Simulation summary

Formula  Space group  Case  Method  Remark  Result
tetragonal Pt$_{10}$Sc$_{2}$SbAs  I4/mmm  -  LDA (VWN)  doubtful: the average over energy may be far from the value at the Fermi level itself, and can even change the other way  density of states within about 0.4 eV of the Fermi level 0.240 states/eV per atom
ZnVO3  Pnma  (100) surface, 7.7 Å film  DFT-r2SCAN  -  surface energy 0.95 J/m2
rhombohedral Sn$_{2}$VS$_{6}$  R$\bar{3}$  2D sheet, 1 layer  HSE06+D3(BJ)  doubtful  work function 6.27 eV
tetragonal Pd$_{2}$Zr$_{3}$Hf  P4mm  -  PET-OMAD-S (machine-learned potential)  -  elastic constant C44 69.69 GPa; Poisson's ratio (Hill average) 0.363; longitudinal speed of sound in a polycrystal 4.272 km/s; transverse speed of sound in a polycrystal 1.983 km/s; elastic Debye temperature 247.9 K